LuBiO2 in R-3m, no. 166; optPBE-vdW; cell volume per atom 18 Å^3/atom